{"formula": "step TaBr5* + H* → TaBr4* + HBr* on Al3Ta(110) with Al termination", "xc": "optB88-vdW//rev-vdW-DF2", "remark": "this method puts whole depositions too far uphill", "reaction energy at infinite separation of the adsorbed species [eV]": 0.25}
{"formula": "non-crystalline Si3N4 with 4.3 surface NH2 and 4.3 surface NH per square nanometer", "case": "reaction NH2* + imidazole → N2C3H3* + NH3, cell footprint 1.16 nm²", "xc": "optB88-vdW//r2SCAN+rVV10", "remark": "not checked against measurements; its edge-sharing tetrahedra may be unusually reactive; one patch of a glass that a learned potential made; other bonds change too; the slab has a lower form", "ΔE, separated reactants → adsorbed products [eV]": -0.67, "reaction energy to the fully separated products, referenced to the separated reactants [eV]": -0.47, "gaseous product desorption energy [eV]": 0.20}
{"formula": "clean Si(001)-(2×1) apart from the reaction site", "case": "reaction Si2H5* → SiH2* + SiH3* (decomposition of an adsorbed fragment; the group's SiH3 moves to a surface Si atom that is three or more bonds from its site, and its Si atom bonds to a surface Si atom that is bonded to its site) at neighbouring atoms of two dimers in one row (Si-Si2H5 and Si-H), cell cross-section 2.36 nm² parallel to the surface", "xc": "HSE06-D3(BJ)//r2SCAN+rVV10", "remark": "not checked against measurements; a bare dimer is flat rather than buckled in some state", "reaction energy, E(products) − E(reactants) [eV]": -0.74}
{"formula": "formation of Al(CH3)* and N(CH3)2* from Al(N(CH3)2)(CH3)* on the Al3Ti(110) surface terminated by aluminum", "xc": "RPBE//rev-vdW-DF2", "remark": "this method puts whole depositions too far uphill", "reaction energy at infinite separation of the adsorbed species [eV]": 0.17}
{"formula": "c-[CCCHCHCHCH]* + O* → c-[CCCCHCHCH]* + OH* on Ir(111)", "xc": "rev-vdW-DF2", "remark": "not checked against measurements", "reaction energy at infinite separation of the adsorbed species [eV]": 0.89}
{"formula": "H-covered Si(001)-(2×1) with unrebonded SB step edges, apart from the reacting sites", "case": "reaction CH3* + H* → CH4(g) (recombinative desorption) at two neighbouring atoms of a step's edge (Ge-CH3 and Ge-H), cell cross-section 4.73 nm² parallel to the surface", "xc": "RPBE//r2SCAN+rVV10", "remark": "not checked against measurements; a state with two lone dangling bonds may have a lower, spin-polarized form; its electronic state is in doubt", "reaction energy with products at infinite separation [eV]": 0.69, "energy change of reaction up to the adsorbed products [eV]": 0.78, "ΔE_des of the gaseous product [eV]": -0.10}
{"formula": "hydroxylated m-ZrO2(-111) with 4.5 bridging OH/nm²", "case": "reaction Hacac → acac* + H* (by O-H scission; Hacac = acetylacetone (enol)), cell footprint 1.33 nm²", "xc": "rev-vdW-DF2//r2SCAN+rVV10", "remark": "not checked against measurements", "ΔE, separated reactants → adsorbed products [eV]": -1.38}
{"formula": "clean Ru(0001) surface", "case": "reaction [C4H7O]* + Hf(NEtMe)4 → NEtMe* + [C4H7O]Hf(NEtMe)3* (Hf(NEtMe)4 = tetrakis(ethylmethylamido)hafnium) at a full inhibitor layer of butanal (bound by butanal → C4H7O* + ½ H2; 3.8 per nm²), cell footprint 1.57 nm²", "xc": "optB88-vdW//r2SCAN+rVV10", "remark": "not checked against measurements; a product has no bond to the surface, and might desorb", "ΔE, separated reactants → adsorbed products [eV]": -0.50}
{"formula": "glassy Y2O3", "case": "reaction Y-O + H2O → Y-OH + H-O of one molecule with one Y-O bond, at one 2.27 Å bond picked for a low product and as typical, with the attacked Y bonded to 7 O, and the leaving O to 4 Y at angles of 93°, 123° and 133° to the bond", "xc": "rev-vdW-DF2 on r2SCAN+rVV10 geometries", "remark": "the same calculation in r2SCAN+rVV10 missed its lab check on reaction energies; a learned potential made the glass; other bonds change too; the search is unsure in glasses with a metal; the attacked bond doesn't fully break", "energy change on reaction, starting from the free gas and the gas-free glass (negative when favoured) [eV]": -1.32}
{"formula": "elementary step SiCl3CH3* + * → CH3* + SiCl3* on Ni(111)", "xc": "RPBE//rev-vdW-DF2", "remark": "not checked against measurements", "reaction energy at infinite separation of the adsorbed species [eV]": 0.15}
{"formula": "the reaction CCNH* → CCN* + H* on Ni/Si-terminated NiSi(111)", "xc": "RPBE//rev-vdW-DF2", "remark": "not checked against measurements", "reaction energy at infinite separation of the adsorbed species [eV]": -0.14}
{"formula": "surface reaction CHC* → C2* + H* on the Si-terminated PtSi(011) surface (axes b < a < c)", "xc": "rev-vdW-DF2", "remark": "not checked against measurements", "reaction energy at infinite separation of the adsorbed species [eV]": 0.89}
{"formula": "the reaction CoO(Me-amd)* → Co(Me-amd)* + O* on Co(0001)", "case": "Me-amd: N,N'-dimethylacetamidinate", "xc": "RPBE//rev-vdW-DF2", "remark": "this method puts whole depositions too far uphill", "reaction energy at infinite separation of the adsorbed species [eV]": 0.04}
{"formula": "F-covered Ge(111) with one adatom bound to each topmost Ge", "case": "etch step (*Ge)2GeF2 + HF(g) → (*Ge)GeF3 + *GeH (HF breaking the Ge-Ge back bond; once the site has reacted with 1 F2), computational cell spanning 1.25 nm² in the surface plane", "xc": "RPBE//r2SCAN+rVV10", "remark": "not checked against measurements; an adsorbed atom starts beneath the surface; other bonds change too", "product energy relative to the separated reactants [eV]": 0.40}
{"formula": "a-Al2O3 with a surface OH coverage of 7.2 per nm²", "case": "reaction [C5HF6O2]* + MoCl5 → Cl* + [C5HF6O2]MoCl4 at a full inhibitor layer of hexafluoroacetylacetone (enol) (bound by Hhfac + OH* → C5HO2F6* + H2O; 2.7 per nm²), less one molecule per cell,, cell footprint 1.11 nm²", "xc": "rev-vdW-DF2//r2SCAN+rVV10", "remark": "not checked against measurements; one patch of a glass that a learned potential made; the separated products may be too high; the slab has a lower form", "reaction energy to the fully separated products, referenced to the separated reactants [eV]": 0.28}
{"formula": "the reaction SiCl3N(CH3)2* → SiCl2N(CH3)2* + Cl* on Si-terminated NbSi2(10-12)", "xc": "RPBE//rev-vdW-DF2", "remark": "not checked against measurements", "reaction energy at infinite separation of the adsorbed species [eV]": -1.10}